DFT results

WTiO4 in P21212, (010) surface, 9.9 Å film by HSE06 hybrid DFT -> electron affinity 4.29 eV
Mg2NF in I41/amd, (110) surface, 4.4 Å film by DFT (PBEsol) -> electron affinity 4.25 eV
Bi2UO6 in P-3m1, (11-20) face, 7.7-Å-thick slab by DFT (PBEsol) -> electron affinity 3.80 eV
Ge2Si3 in C2/c, (110) surface, 9.3 Å film, hydrogen-capped by HSEsol -> electron affinity 3.22 eV
CdHg2Zn2Se5 in I-4m2, (100) surface, 8.3 Å film by r²SCAN+D4 -> electron affinity 4.37 eV
HfIn2SiO7 in Cm, (010) face, 13.2-Å-thick slab by r2SCAN meta-GGA -> electron affinity 3.94 eV
CrTl2NaCl6 in P-3m1, (10-10) face, 11.9-Å-thick slab by r2SCAN meta-GGA -> electron affinity 4.07 eV
BiAgSrSe3 in P21/m, (010) face, 6.3-Å-thick slab by HISS+SOC -> electron affinity 4.11 eV
Sn5S6Se4 in C2/m, sheet, 2 layers by HSE06+D3 -> electron affinity 4.96 eV
ordered SrAuP0.5As0.5 in P-6m2, (11-20) face, 11.0-Å-thick slab by HSE06 hybrid DFT -> electron affinity 3.47 eV
VGdO4, (100) slab, approximately 7 Å thick, with Se on the outermost O sites by DFT (PBEsol) -> electron affinity 4.70 eV
ScSbO4 in P21/c, (001) face, 7.9-Å-thick slab by SCAN+rVV10 -> electron affinity 4.50 eV
RuSrPF in P4/nmm, (100) face, 4.0-Å-thick slab by r²SCAN+SOC -> electron affinity 3.84 eV
TlAgI2 in I4/mcm, (101) face, 11.1-Å-thick slab by TM -> electron affinity 3.47 eV
GeRhTe3 in R-3, sheet, 2 layers by rVV10 -> electron affinity 4.71 eV
Li5CuO4, (100) film, about 10 Å thick (on the ordered crystal's own axes), with K for the outermost Li by HISS -> electron affinity 0.51 eV